First-principles data

| Crystal | Space group | Theory | Result |
|---|---|---|---|
| V5CoPt4 | P4/mmm | DFT (r2SCAN) | shear modulus G 122 GPa; elastic modulus (E) 306 GPa; Poisson ratio (ν) 0.26; mass density 13.2 g/cc; bulk modulus (K) 209 GPa; universal elastic anisotropy (A_U) 0.88 |
| C12H8CdCl2N2 | C2/c | r2SCAN+rVV10 | m_e* (30° from [101]) 1.1 mₑ; m_e*[010] 2.9 mₑ; m_e* (14° from [10−1]) 9.1 mₑ |
| Br6 Cl2 Na6 V1 | #225 | r2SCAN+U+rVV10 | VB1–VB2 splitting in the spin channel of the VBM 0.00 eV |
| Mg2AgIn | P4/mmm | DFT (r2SCAN) | Mg–Ag nearest-neighbor distance 2.86 angstrom; Mg–In nearest-neighbor distance 3.12 angstrom |